First-principles data

Formula & System & Functional & Remark & Result \\
\hline
transition state of the gas-phase ligand exchange Ir(Me-amd)(CO)2 + AlCl3 → IrCl(CO)2 + Al(Me-amd)Cl2 & singlet path, step 1 of 2; Me-amd: N,N'-dimethylacetamidinate & ωB97X-D3(BJ) & - & Al-N internuclear distance for the bond formed in going from reactants to products 1.89 Å; Mayer bond order of the new Al–N bond made by the reaction 0.76 \\
aqueous-phase hydrolysis of the Sc-O linkage by water in the Sc(OH)$_{2}$(H$_{2}$O)-OSc(OH)$_{2}$(H$_{2}$O) cluster representing Sc$_{2}$O$_{3}$ & pure-water hydrolysis, 3 explicit water molecules added & r²SCAN-D4/SMD//B3LYP-D4 & this method missed its lab check; includes the metal's uptake of water; the metal may hold too few waters; forms with a further bridge, which can be much lower, were left out & G(reactant complex) − G(separated reactants) at 25 °C -67.5 kJ mol⁻¹; activation free energy ΔG‡ for breaking the Sc-O bond at 25 °C (referenced to infinitely separated reactants) -37.7 kJ mol⁻¹; relative free energy of the product complex (PC) at 25 °C, with the sum of the isolated reactants set to zero -45.5 kJ mol⁻¹ \\